Calculated properties

r2SCAN gives MgCd3S2TeSe (Cm, No. 8) an atomic volume of 27.8 Å3/atom. r2SCAN predicts that Cs2SrMgBr6 (Fm-3m, No. 225) has a conduction-band effective mass of 0.32 m_0. HSE06 gives Cd4SSe2Te (Amm2) a calculated band gap of 1.09 eV. r2SCAN predicts that Sc2MgO4 (R3m, No. 160) has a static k value of 18.6.